Calculated properties

Calculations on Sb2STeSe (P2/m) with r2SCAN+D4 yield a ΔH_mix relative to Sb2STe2 (R-3m) and Sb2SSe2 (R-3m) of 2.885 meV atom⁻¹.